DFT results

r2SCAN run on MgRhZn (#6) finished: mean atomic volume = 15 A^3/atom